Calculated properties

Formula & Symmetry & Case & Theory & Result \\
\hline
tetragonal Sr3PbS4 & I4/mmm, #139 & carriers: both & a calculation of masses (PBEsol's bands fitted to HSE06's, with spin-orbit coupling) & m_e* (HSE06, lightest direction) 0.15 m_e; effective mass m* of electrons along the axis of largest mass from the HSE06 hybrid functional 16.76 m_e; density of states effective mass for electrons m_de with the HSE06 hybrid functional 0.75 m_e; assured conduction-band density of states effective mass at the HSE06 level 0.75 m_e; HSE06 Fermi surface complexity factor for electrons 6.2; assured electron complexity factor (HSE06) 6.2 \\
rhombohedral Sn2TeSe & R3m, #160 & - & r²SCAN+rVV10 & net magnetization 0.00 μB per atom \\
orthorhombic Ca3ErGa2 & Pmc21, #26 & - & r2SCAN & volume 27.6 Å^3/atom \\
rhombohedral InCr3Se6 & R-3, #148 & - & r2SCAN & crystal density 5.59 g/cm³; ΔE vs. competing phases 29 meV per atom; atomization energy per atom 3.57 eV atom⁻¹ \\